{"formula": "tetragonal Bi₂ScAlO₆", "sg": "#123", "xc": "PW91", "computed energy gap [eV]": 0.80}
{"formula": "monoclinic Ga₅AlAs₆", "sg": "#8", "case": "uniaxial [001] strain of +1.6%, laterally clamped", "xc": "GFN1-xTB (tight binding)", "energy relative to the unstrained structure [meV/atom]": 1.767, "σ_uniaxial (tensile > 0) [GPa]": 1.511}
{"formula": "rhombohedral TaNbMoP₃", "sg": "#146", "case": "biaxial ε_∥ = -1.6%, (10-10) plane", "xc": "GGA-PBEsol", "unit-cell edge length c [Å]": 9.639, "theoretical density [g/cm^3]": 8.651, "mean nearest-neighbor separation [Å]": 2.464, "shortest Ta–X distance (X in the first shell) [Å]": 2.470, "longest center-to-vertex distance in the Ta coordination polyhedron [Å]": 2.490, "strain component in the direction normal to (10-10) [%]": 1.597}
{"formula": "zircon-type ZrSiO₄", "case": "-3% strain applied along the [110] axis", "xc": "GGA-PBE", "a-axis length [Å]": 6.637, "unit-cell edge length c [Å]": 6.055, "theoretical density [g/cm^3]": 4.570, "mean nearest-neighbor separation [Å]": 1.721, "shortest O–X distance (X in the first shell) [Å]": 1.638, "longest center-to-vertex distance in the O coordination polyhedron [Å]": 1.638, "experiment": "ZrSiO4 (zircon, I41/amd): a = 6.604, c = 5.979 Å (powder, synthetic, undoped, X-ray diffraction); unstrained ZrSiO4 (α, I41/amd): density 4.7 g/cm³"}